Al1 B2 Mo1 O6 [No. 148] by r²SCAN+U -> largest local moment 1.86 μB, μ0M 0.00 T, ferromagnetic stabilization energy relative to the lowest competing magnetic order -7 meV per magnetic atom
B3 Lu2 [No. 63] by DFT (r2SCAN) -> formation energy per atom -0.63 eV per atom
Cd1 Pb1 Se2 [No. 166] by r²SCAN+rVV10 -> first-step O2 uptake by mass 10.1 %
Al1 Pt2 [No. 189] by DFT-PBE -> volume per atom 15.4 Å3/atom